First-principles data

Formula; Symmetry; System; Theory; Remark; Vacuum work function [eV]
(100)-oriented Hf1 O8 Ti2 W1 surface; Cmmm, orthorhombic; t_film = 9.9 Å; r²SCAN+D3(BJ)-ATM; doubtful: the cells may differ in a second way, such as a distortion that only some of them made, so their differences needn't come from the stated change; 4.34
SrAg2GeSi; I4mm; (100) surface, 6.6 Å film; HSE06; -; 3.83
SrPtAl2Si; I4mm; (100) surface, 6.3 Å film; PBEsol; -; 3.94
(0001)-oriented Y1 Zr3 surface; P63/mmc, hexagonal; t_film = 7.8 Å; r2SCAN; -; 3.99